Simulation summary

wurtzite aluminum nitride, magnesium–carbon defect pair (Mg_Al–C_N), charge +1, spin 1/2, about C1 symmetry, nucleus: N with 4 Al at 1.85 to 1.90 Å, 3.09 Å from the atom with the most spin / r2SCAN on HSE06 geometries (remark: this charge is never the stable one; in a test radical the isotropic part was over 25% off the all-electron value) / ¹⁴N Fermi contact hyperfine constant 8.31 MHz / axial part b of the ¹⁴N hyperfine interaction (A∥ = a_iso + 2b) 2.40 MHz
wurtzite gallium nitride (P6_3mc, #186), manganese–arsenic defect pair (Mn_Ga–As_N), charge +1, spin 3/2, about Cs symmetry, nucleus: N with 1 Mn at 1.90 Å and 3 Ga at 1.98 Å, 1.9 Å from the atom with the most spin / HSE06 / ¹⁴N Fermi contact hyperfine constant -5.01 MHz / axial part b of the ¹⁴N hyperfine interaction (A∥ = a_iso + 2b) -2.81 MHz / ¹⁴N nuclear quadrupole coupling constant 1.15 MHz / EFG asymmetry parameter η 0.31 / site spin magnetisation (Voronoi-cell integration) -0.101 electrons / atomic s spin population ρ_s (PAW sphere) -0.007 electrons
c-boron nitride, beryllium–beryllium defect pair (Be_B–Be_B), charge -1, spin 1/2, about C2v symmetry, nucleus: N with 4 B at 1.55 to 1.57 Å, 2.47 Å from the atom with the most spin, mean of 4 alike / HSE06 / ¹⁴N Fermi contact hyperfine constant 2.11 MHz / axial part b of the ¹⁴N hyperfine interaction (A∥ = a_iso + 2b) 1.95 MHz / ¹⁴N nuclear quadrupole coupling constant 0.26 MHz / EFG asymmetry parameter η 0.77 / site spin magnetisation (Voronoi-cell integration) 0.029 electrons / atomic s spin population ρ_s (PAW sphere) 0.001 electrons
beta-Si3N4 (P63/m), Ag on Si's site, charge -1, spin 1, about Cs symmetry, nucleus: N with 2 Si at 1.64 to 1.66 Å and 1 Ag at 2.02 Å, 2.02 Å from the atom with the most spin, mean of 2 alike / DD-PBE0 on HSE06 geometries / ¹⁴N Fermi contact hyperfine constant 6.28 MHz / axial part b of the ¹⁴N hyperfine interaction (A∥ = a_iso + 2b) 2.74 MHz / ¹⁴N nuclear quadrupole coupling constant -1.63 MHz / site spin magnetisation (Voronoi-cell integration) 0.169 electrons